First-principles data

We ran r2SCAN on cubic Pd3In (space group Pm-3m, No. 221) (remark: not checked against measurements) and found that its Drude plasma frequency squared, (ħω_p,D)² is 29.5 eV². We ran r2SCAN on Rh2P (space group Fm-3m) (remark: not checked against measurements) and found that its Drude plasma frequency squared, (ħω_p,D)² is 46.9 eV². We ran r2SCAN+SOC on gamma-MoNi3 (with the a axis shorter than b) (remark: not checked against measurements) and found that its aa component of the squared intraband plasma frequency, (ħω_p,aa)² is 7.37 eV², its square of the intraband plasma energy along the b axis is 31.6 eV² and its (ħω_p,c)² is 5.65 eV². When hexagonal Al3Ir (space group P63/mmc, No. 194) is calculated with r2SCAN (remark: not checked against measurements; the lattice has imaginary phonons at 295 K in one or more functionals), the aa component of the squared intraband plasma frequency, (ħω_p,aa)² is 11.2 eV² and the (ħω_p,c)² is 12.9 eV². When half-Heusler MgNiSb (space group F-43m) is calculated with RPBE (remark: not checked against measurements), the Drude plasma frequency squared, (ħω_p,D)² is 31.2 eV². When tetragonal HfNi2Si2 (space group I4/mmm, No. 139) is calculated with RPBE (remark: not checked against measurements), the aa component of the squared intraband plasma frequency, (ħω_p,aa)² is 20.5 eV² and the (ħω_p,c)² is 40.3 eV². When cubic LiRuGa2 (space group Fm-3m, No. 225) is calculated with r2SCAN+SOC (remark: not checked against measurements), the Drude plasma frequency squared, (ħω_p,D)² is 44.3 eV². We ran PBEsol on Re3N (space group P-6m2) (remark: not checked against measurements) and found that its aa component of the squared intraband plasma frequency, (ħω_p,aa)² is 32.1 eV² and its (ħω_p,c)² is 52.2 eV². When Pt2CdZn (space group P4/mmm) is calculated with RPBE (remark: not checked against measurements), the aa component of the squared intraband plasma frequency, (ħω_p,aa)² is 40.0 eV² and the (ħω_p,c)² is 56.8 eV². We ran PBEsol on orthorhombic titanium monoboride (TiB) (space group Pnma, No. 62) (remark: not checked against measurements) and found that its aa component of the squared intraband plasma frequency, (ħω_p,aa)² is 10.9 eV², its square of the intraband plasma energy along the b axis is 33.4 eV² and its (ħω_p,c)² is 13.0 eV². When cubic Laves phase Al2Lu is calculated with r2SCAN+SOC (remark: not checked against measurements), the Drude plasma frequency squared, (ħω_p,D)² is 18.5 eV². We ran PBEsol on cubic Li2RhGa (space group F-43m, No. 216) (remark: not checked against measurements) and found that its Drude plasma frequency squared, (ħω_p,D)² is 43.1 eV².